Computed values

Q: What does r²SCAN+rVV10 give for a (001)-oriented polar orthorhombic Hf0.5Zr0.5O2 film (space group Pca2_1) between two short-circuited RuAl(110) electrodes (8 cation planes thick, ordered alloy, CsCl-type RuAl strained to fit the film, abrupt single-domain model, polarization counted from cubic fluorite, with 1/2 O removed and 1/2 F added for each outermost cation at its top interface, at the top electrode) (remark: this method missed its lab check; includes any change in the interface's bonding)?
A: The change in the electron barrier on polarization switching (pointing away from the electrode minus toward it) is -0.73 eV and the effective screening length is -0.055 Å.

Task: estimate the PBEsol with a finer k-mesh on r²SCAN+rVV10 geometries result for a wurtzite Al0.67Sc0.33N(0001) capacitor with short-circuited Pt(111) electrodes (8 cation planes thick, ordered alloy with zigzag chains of the rarer cation, fcc Pt strained to fit the film, single domain, with 1/3 O added for each outermost cation at its top interface, at the top electrode) (remark: the same calculation in r2SCAN+rVV10 missed its lab check; an interface reacted; includes any change in the interface's bonding).
Answer: change in the electron barrier on polarization switching (pointing away from the electrode minus toward it) 0.54 eV